Calculated properties

Task: estimate the PBEsol result for a sheet of HfSeTe (P3m1) (N = 3 layers) (remark: doubtful).
Answer: WF 4.93 eV

Task: estimate the PBEsol result for a (110) slab of rock-salt SnSe (film thickness 10.5 Å).
Answer: WF 4.09 eV
In the lab, SnSe (Pnma) shows a work function of 3.9 eV.

Task: estimate the r2SCAN+rVV10 result for V2S3Se (P3m1).
Answer: density of states within about 0.4 eV of the Fermi energy 0.232 states/eV per atom, electron spin polarization in an energy window around EF -21.56 % and largest single-site spin moment (m_max) 0.984 μB

Q: What does r2SCAN+rVV10 give for Ge2Bi2Se5 (P-3m1)?
A: The lattice constant a is 4.062 Å, the length of lattice vector c is 16.33 Å, the density is 6.819 g/cm^3, the mean distance to the closest neighbouring atom is 2.827 Å and the average spacing between neighboring layers is 16.33 Å.

Task: estimate the PBEsol result for Hf2Ge3SiN8 (R-3m).
Answer: mh* (harmonic average over directions) 0.816 m0

Q: What does EAM (force field) give for L12 AgPd3?
A: The polycrystalline transverse sound velocity is 1.917 km s⁻¹ and the Debye temperature derived from elastic moduli is 260.5 K.

Task: estimate the PBEsol result for Cd2SSe (Pmc21).
Answer: E_f -0.59 eV atom⁻¹

Q: What does PBE give for rock-salt MgS (Fm-3m)?
A: The calculated VBM–CBM gap is 2.77 eV.

Q: What does r²SCAN give for Au substituting for Pb (site 1 of 6) in Pb2SeTe (Pm) (1 in 12)?
A: The lattice constant a is 7.794 Å, the cell length b is 4.446 Å, the length of lattice vector c is 10.94 Å, the mean dopant-site bond length (CN = 6) is 2.976 Å and the relative change in mean atomic volume is -2.021 %.

Q: What does SevenNet-l3i5 (machine-learned potential) give for Ni3Cu (I4/mmm)?
A: The volume is 11.0 Å3/atom.

Q: What does r²SCAN give for CsRbCl2 (P4/mmm) (remark: doubtful: it includes the strain energy of another functional's geometry)?
A: The E_f is -2.20 eV atom⁻¹.

Task: estimate the AM05 result for a neutral tantalum vacancy in HfTa2C3 (Immm) (30-atom simulation cell).
Answer: density of states within about 0.4 eV of the Fermi energy 0.236 states/eV per atom

Task: estimate the r2SCAN+rVV10 result for WMoVS6 (Cm) (remark: doubtful: it includes the strain energy of another functional's geometry).
Answer: E_f -1.03 eV atom⁻¹

Task: estimate the r²SCAN result for a neutral palladium vacancy in K2PdCl4 (P4/mmm) (28-atom simulation cell).
Answer: total spin magnetic moment of the cell 2.001 μB and largest single-site spin moment (m_max) 0.228 μB

Q: What does PBEsol give for HfZr2CN2 (P-3m1) (remark: without LO-TO splitting)?
A: The highest-frequency Γ mode without LO–TO splitting is 600 cm⁻¹.

Q: What does HSE06@PBE give for a (010) slab of baddeleyite-type HfO2 (film thickness 7.7 Å)?
A: The EA is 1.56 eV.
Experiment gives HfO2 (phase not stated) an electron affinity of 2.7 eV.

Task: estimate the PBEsol result for a neutral B vacancy (6-fold site) in α-B (R-3m) (48-atom cell, from the pure elements).
Answer: defect formation enthalpy ΔHf 4.32 eV

Q: What does rev-vdW-DF2 give for a sheet of Sb4SeTe5 (C2/m) (2 layers)?
A: The ionization potential (IP) is 4.98 eV.

Q: What does PBE give for gallium incorporated on the tungsten sublattice in WMoS2Se2 (P-6m2) (1/4 substitution) (remark: doubtful)?
A: The total spin magnetic moment of the cell is 0.294 μB and the largest single-site spin moment (m_max) is 0.034 μB.

Task: estimate the HSE06@PBE result for a (100) slab of Ga4AlP5 (I-4) (film thickness 17.4 Å).
Answer: ionization potential (IP) 5.05 eV

Q: What does PBE0 give for nitrogen incorporated on the oxygen sublattice (site 3 of 5) in Sc4Y2O9 (R3) (N doping level: 11.1%) (remark: doubtful)?
A: The calculated widest gap in the density of states around EF is 3.332 eV.

Q: What does LDA give for a (100) film of NiPt (approximately 9 Å thick, {111} in cubic notation, with ruthenium replacing the outermost platinum) (remark: doubtful)?
A: The WF is 5.50 eV.

Q: What does r²SCAN give for the (110) surface of TiNbRu2 (Fm-3m) (4.4 Å film)?
A: The surface energy σ is 2.24 J m-2.

Q: What does MACE-MPA-0+D3(BJ) (machine-learned potential) give for a neutral nitrogen vacancy in willemite-II Si3N4 (supercell of 28 atoms, under silicon-rich conditions)?
A: The defect formation enthalpy ΔHf is 2.55 eV.